Calculated properties

Crystal	Symmetry	Case	Method	Remark	Result
SiMe4 adsorbed on bare rutile SnO2(110)	-	associative (non-dissociative) adsorption at 0.78 nm⁻²	ωB97M-V//r2SCAN+rVV10	not checked against measurements; depends on the slab's thickness	adsorption energy, defined as E(adsorbate/surface) − E(surface) − E(free adsorbate) -1.24 eV
gaseous ReO3F	-	name: fluorotrioxorhenium	binary-encounter-Bethe (BEB) theory on G0W0 levels//ωB97X-D3(BJ)	not checked against measurements	total electron-impact ionization cross section at 200 eV 8.46 Å²; total electron-impact ionization cross section at 500 eV 5.44 Å²; total electron-impact ionization cross section at 1000 eV 3.42 Å²
Si-O bond breaking by acid hydrolysis (H₃O⁺, aqueous) in the SiH(GeH₃)₂-OH cluster model of SiGe	-	associative pathway, 3 additional explicit waters, etchant concentration 1 mol/L	PBE0-D3(BJ)/SMD//B3LYP-D4	this method missed its lab check; probably too high, as the hydronium must stay beside the bond	Gibbs free energy of association of the separated reactants into the reactant complex at 25 °C 21.7 kJ mol⁻¹; ΔG_TS1 referenced to the separate reactants (Si–O bond making and H transfer, T = 25 °C) 55.8 kJ mol⁻¹; G_rel of the intermediate (adduct, 25 °C, separated reactants as reference) 48.5 kJ mol⁻¹; ΔG‡ of the second TS (Si–O scission with H transfer, 25 °C) measured from the separated reactants 55.6 kJ mol⁻¹
clean NiSi(010) slab (Miller indices referred to the Pnma cell with b shortest)	-	Co atom (bonded to H and 6 C, and to 2 Si of the surface) of intact adsorbed CoCp2, at a coverage of 0.89/nm²	r2SCAN on r2SCAN+rVV10 geometries	the thin slab distorts; the surface is metastable, as it has a lower form; partly dissociated, with a bond stretched by over 18%; a bond of the surface opens	Co Bader charge (ground state) 0.21 e; Bader atomic charge q(Co) in the core-hole final state, hole charge counted 0.16 e; change in adsorbate Bader electron population from the ground state to the core-hole state (overestimates electron transfer) 1.01
amorphous InGaZnO₄ with 6.9 OH groups/nm²	-	O atom (in C2H6AlO; bonded to H and Al; accepting an H bond from O) of the adsorbed product of the step O-AlEt2* + H2O → O-AlEt(OH)* + C2H6 (earlier: AlEt3 monomer binds at O-H and loses Et as C2H6), at a coverage of 0.86/nm²	HSE06 ΔSCF on r2SCAN+rVV10 geometries	not checked against measurements; one small patch, and a learned potential made the glass; the surface is metastable, as it has a lower form; the product may have lower forms	ΔEB(O 1s) relative to O bound to 2 H in H₂O(g) -4.27 eV
m-HfO₂	-	S dopant on an O site adjacent to a Ca dopant on a Hf site, net charge 0, at the O lattice position having 3 Hf atoms 2.04 to 2.14 Å away	r2SCAN	such values missed their lab check	O 1s binding energy shift from the defect-free crystal in the initial-state approximation, for one atom 3.3 Å from the defect centre (lower value of 2 site types at this distance) -0.25 eV; O 1s BE(defective) − BE(pristine), initial state only, single atom, higher-valued of 2 kinds of site at 3.3 Å from the defect centre 0.28 eV; ΔEB(O 1s) w.r.t. perfect bulk (initial-state approx., 1 atom, 3.4 Å from defect center) -0.02 eV; ΔEB(O 1s) w.r.t. perfect bulk (initial-state approx., 1 atom, 3.7 Å from defect center) -0.40 eV; ΔEB(O 1s) w.r.t. perfect bulk (initial-state approx., 1 atom, 3.8 Å from defect center) -0.08 eV; ΔEB(O 1s) w.r.t. perfect bulk (initial-state approx., 1 atom, 4.7 Å from defect center) 0.36 eV
polar Pca2₁ phase of Hf₀.₅Zr₀.₅O₂ with 3.12 cat.% Mg and compensating vacancies on 1.56% of O sites	-	(001) thin film, +1% epitaxial strain, one Zr₁₆Hf₁₅MgO₆₃ SQS supercell, lowest unconstrained path found for ferroelectric switching of 32 f.u.	HSE06 on r2SCAN+rVV10 geometries	not checked against measurements; the path passes a structure below both polar states; the saddle is unconfirmed	ΔEsw (switching barrier) 4.9 meV per formula unit
gas-phase oxidative addition Rh(C₂H₄)₂(acac) + CH₃CH₂I ⟶ Rh(C₂H₄)₂(C₂H₅)I(acac)	-	acac: acetylacetonate	ωB97X-D3(BJ)	-	ΔS of reaction at 1 bar and 298 K -173.3 J/(mol K); vibrational zero-point term in ΔrH 5.0 kJ mol⁻¹
amorphous In-Ga oxide (In:Ga = 3:1)	-	In atom (bonded to 5 O; to 6 O without the defect; 2.23 Å from the defect) at an O vacancy (charge +2; the missing O was bonded to 3 In and 1 Ga; nearest metals In at 2.2 Å, Ga at 2.2 Å, In at 2.3 Å, In at 2.5 Å and In at 3.3 Å)	LAK on r2SCAN geometries	such values missed their lab check, which had only other elements; a learned potential made the glass; the structure isn't a minimum in HSE06	¹¹⁵In quadrupole coupling C_Q (eQV_zz/h) 320 MHz
Mg-Si co-doped h-BN-like GaN (16.7% Mg, 16.7% Si of cation sites), constrained to be planar	-	on a wurtzite-phase (0001) template at +2% epitaxial strain, single quasirandom Ga₃₂Mg₈Si₈N₄₈ supercell	r2SCAN	not checked against measurements	a-axis length 3.235 Å; c-axis length 4.762 Å
wurtzite GaN	P6₃mc, No. 186	F in an interstitial position adjacent to a Mn dopant on a Ga site, charge 0, spin 3/2, about Cs symmetry, nucleus: Ga with 4 N at 1.93 to 1.96 Å, 3.19 Å from the atom with the most spin, mean of 2 alike	DD-PBE0 on HSE06 geometries	the isotropic part lacks core polarization	⁶⁹Ga isotropic hyperfine coupling 19.7 MHz; dipolar hyperfine coupling T(⁶⁹Ga) (A∥ = A_iso + 2T) 0.56 MHz
Ga₂O₃ with an amorphous structure	-	O atom (neighbours Ga at 1.81 Å (which has 4 O), Ga at 1.85 Å (5 O), Ga at 1.96 Å (3 O); 2.5 Å from the defect) at an O vacancy (charge 0; the missing O was bonded to 2 Ga; nearest metals Ga at 1.4 Å, Ga at 1.6 Å, Ga at 2.7 Å, Ga at 3.6 Å and Ga at 3.6 Å), broadening of 1 eV, energy axis shifted so the ZnO peak matches experiment	r2SCAN with half a core hole	not checked against measurements; a learned potential made the glass	O K-edge absorption intensity at the top of peak 1 of 3 (as a cross section) 1.13 Mb; O K-edge absorption cross section at the 2nd of 3 peaks 0.83 Mb; O K-edge XANES peak cross-section (peak 3 of 3) 0.70 Mb